Computed values

1. VScSi$_2$S$_2$ in P4mm: DFT-PBE electronic density of states near the Fermi level (within about 0.4 eV) 0.433 states/eV per atom
2. 1T'-TaTe$_2$, neutral Te-site vacancy (site 1 of 3), periodic cell with 27 atoms: DFT-PBE electronic density of states near the Fermi level (within about 0.4 eV) 0.430 states/eV per atom
3. TiVO4 in Cmmm: DFT-PBEsol electronic density of states near the Fermi level (within about 0.4 eV) 0.432 states/eV per atom, DOS spin polarization near E$_F$ 86.29 %, largest local magnetic moment (spin contribution) 0.916 Bohr magnetons
4. InTe in Fm-3m, neutral In-on-Te antisite, periodic cell with 32 atoms: DFT-r2SCAN electronic density of states near the Fermi level (within about 0.4 eV) 0.394 states/eV per atom
5. Cu$_2$NF in P-4m2, substitutional C on the N site, 25% C-doped: DFT-PBE electronic density of states near the Fermi level (within about 0.4 eV) 0.332 states/eV per atom
6. NbSeTe in P3m1, substitutional Sb on the Se site (site 2 of 4), 8.33% Sb-doped: optB88-vdW electronic density of states near the Fermi level (within about 0.4 eV) 0.773 states/eV per atom
7. BiSb$_3$Te$_6$ in Cm: SCAN (remark: doubtful: the average over energy may be far from the value at the Fermi level itself, and can even change the other way) electronic density of states near the Fermi level (within about 0.4 eV) 0.084 states/eV per atom
8. TiHfSi$_3$Ge in Cm, neutral Ge-site vacancy (next to 4 Hf, 2 Si and 2 Ti), periodic cell with 24 atoms: DFT-PBEsol electronic density of states near the Fermi level (within about 0.4 eV) 0.313 states/eV per atom
9. Ca$_8$SrBa in P4/m: DFT-PBEsol electronic density of states near the Fermi level (within about 0.4 eV) 1.270 states/eV per atom
10. Sn$_2$GeC in P-4m2: LDA (VWN) electronic density of states near the Fermi level (within about 0.4 eV) 0.206 states/eV per atom
11. IrMn$_3$ in P6$_3$/mmc: DFT-r2SCAN electronic density of states near the Fermi level (within about 0.4 eV) 1.022 states/eV per atom
12. Sn3Si5 in P3m1, B substituting for Si (site 3 of 5), 1 in 20: DFT (LDA) electronic density of states near the Fermi level (within about 0.4 eV) 0.088 states/eV per atom
13. 4H-Ag, neutral interstitial Ag, periodic cell with 36 atoms: SCC-DFTB (tight binding) electronic density of states near the Fermi level (within about 0.4 eV) 0.305 states/eV per atom
14. In$_3$AlNi$_2$Co$_2$ in I4mm: DFT-r2SCAN electronic density of states near the Fermi level (within about 0.4 eV) 0.426 states/eV per atom, DOS spin polarization near E$_F$ -11.71 %, largest local magnetic moment (spin contribution) 1.077 Bohr magnetons
15. Al$_3$GaIn$_2$As$_6$ in C2/m: DFT-r2SCAN electronic density of states near the Fermi level (within about 0.4 eV) 0.327 states/eV per atom
16. PtCuAl3 in P3m1, neutral Cu vacancy, 30-atom cell: DFT-PBE electronic density of states near the Fermi level (within about 0.4 eV) 0.233 states/eV per atom
17. Co3Ir in P63/mmc, Pd substituting for Ir, 1 in 6: DFT-PBE electronic density of states near the Fermi level (within about 0.4 eV) 1.233 states/eV per atom, DOS spin polarization near E$_F$ -16.52 %, cell spin magnetic moment 31.22 Bohr magnetons, largest local magnetic moment (spin contribution) 1.635 Bohr magnetons
18. Nb$_4$AsP$_3$ in Cm, neutral P-site vacancy (site 2 of 3), periodic cell with 24 atoms: DFT-PBE electronic density of states near the Fermi level (within about 0.4 eV) 0.451 states/eV per atom
19. RuPdSi4 in R-3m: WC (remark: doubtful) electronic density of states near the Fermi level (within about 0.4 eV) 0.352 states/eV per atom
20. LuOs2 in P63/mmc: DFT-PBEsol electronic density of states near the Fermi level (within about 0.4 eV) 0.904 states/eV per atom
21. AlScAs$_2$ in R-3m, substitutional S on the As site, 12.5% S-doped: rSCAN (remark: doubtful) electronic density of states near the Fermi level (within about 0.4 eV) 0.252 states/eV per atom
22. ZnPtY in I4mm, substitutional Cu on the Zn site, 20% Cu-doped: PW91 electronic density of states near the Fermi level (within about 0.4 eV) 0.387 states/eV per atom
23. Ti$_2$HfN$_3$ in P-3m1, substitutional F on the N site (next to 6 Ti), 1-in-12 replacement: DFT (LDA) electronic density of states near the Fermi level (within about 0.4 eV) 0.407 states/eV per atom
24. Se in Cmmm: r²SCAN+rVV10 electronic density of states near the Fermi level (within about 0.4 eV) 0.525 states/eV per atom